Calculated properties

| crystal | symmetry | case | functional | remark | result |
|---|---|---|---|---|---|
| TaTiN₂ | I4₁/amd | fluorine trapped by the titanium vacancy, F next to 6 N, 2 Ta and 1 Ti, vacancy formation included, F from HF releasing H₂, removed Ti referenced to the pure element | PBEsol on rescaled r2SCAN geometries | not checked against measurements; the real crystal is probably full of vacancies, unlike this ideal one | solution energy (without zero-point energy) 5.01 eV; solution energy (with zero-point energy from r2SCAN) 4.97 eV |
| Ta₄N₅ | I4/m | Irᵢ | RPBE on r2SCAN geometries | not checked against measurements | solution energy (against bulk Ir) 4.44 eV |
| amorphous InGaZnO₄ with one added Ni atom | - | total charge +2, E_F halfway between the band edges, sample mean over cells with the metal at each cell's lowest-energy site | PBEsol on r2SCAN geometries | not checked against measurements; a learned potential made the glass | solution energy (against bulk Ni) -0.71 eV; solution energy (against a free Ni atom) -6.17 eV |
| Pd₂Si | P6̄2m | Zr_Pd, most stable of the symmetry-inequivalent sites, chemical-potential limits from the pure elements or the onset of spontaneous vacancies, other compounds neglected | PBEsol on r2SCAN geometries | not checked against measurements; the whole cell distorts, so it may depend on the cell's size | solution energy (Pd-rich, Zr from bulk Zr) -0.26 eV; solution energy (Si-rich, Zr from bulk Zr) -1.41 eV |
| an extra Sb atom in amorphous Ti35Al15N50 | - | relaxed from the largest voids, mean over sites | RPBE on r2SCAN geometries | not checked against measurements; a learned potential made the glass | solution energy (against bulk Sb) 1.71 eV |
| IrO2 | P42/mnm | Au on Ir's site | r2SCAN | not checked against measurements | solution energy (against bulk Au and bulk Ir) 3.68 eV |
| vitreous SnO₂ | - | one triplet O2 molecule, most stable location in one simulation box, center-to-nearest-atom distance in undisturbed glass: 2.3 Å, shortest O···O contact: 2.39 Å | PBE0-D3(BJ) on r2SCAN+rVV10 geometries | not checked against measurements; a learned potential made the glass; the search can miss sites where the gas takes an electron or reacts | solution energy (from the free gas, negative if bound) 0.97 eV |
| TaN | P-6m2 | Mn on Ta's site | RPBE on r2SCAN geometries | not checked against measurements | solution energy (against bulk Mn and bulk Ta) 1.91 eV |
| AlTi₂C | P6₃/mmc | phosphorus trapped by the carbon vacancy, P coordination: 6 Ti, incl. E_f(V_C) vs. elemental C, P source: P2 gas | PBEsol on rescaled r2SCAN geometries | not checked against measurements | solution energy (without zero-point energy) -0.18 eV; solution energy (with zero-point energy from r2SCAN) -0.12 eV |
| VC | Fm3̄m | fluorine trapped by the carbon vacancy, F with 6 V and 12 C neighbors, including C vacancy formation, chemical potentials from gaseous F₂ for F and the pure element for C | r2SCAN | not checked against measurements; run without spin, though r2SCAN would give the crystal moments | solution energy (without zero-point energy) -3.36 eV; solution energy (with zero-point energy) -3.35 eV |
| amorphous CaMgSi2O6 | - | one He atom, at one cell's lowest site, centred 2.59 Å from the nearest atom of the undisturbed glass, closest contact He to Ca 2.60 Å | rev-vdW-DF2 on r2SCAN+rVV10 geometries | not checked against measurements; a learned potential made the glass | solution energy (from the free gas, negative if bound) 0.07 eV |
| Nb₄N₃ | I4/mmm | Mn_N, most stable of the symmetry-inequivalent sites, chemical-potential limits from the pure elements or the onset of spontaneous vacancies, other compounds neglected | RPBE on r2SCAN geometries | not checked against measurements | solution energy (Nb-rich, Mn from bulk Mn) 3.61 eV; solution energy (N-rich, Mn from bulk Mn) 5.44 eV |